## K2La2ZrSn3O12 (I4mm)
AM05 results
remark: doubtful: it includes the strain energy of another functional's geometry
KLaSn2O6–KLaZr2O6 mixing energy (P4/mmm endmembers as reference): -11.68 meV per atom